Task: estimate the r²SCAN+rVV10 result for lanthanum scandium telluride (LaSc$_{3}$Te$_{6}$) in P2$_{1}$/m, no. 11.
Answer: magnetic moment per atom 0.00 μB/atom

Task: estimate the r²SCANh result for LaY17Bi6O36 in P1.
Answer: calculated band gap with SOC 3.37 eV, theoretical density 6.18 g/cc and E$_{hull}$ (compound itself excluded from the hull) 103 meV atom⁻¹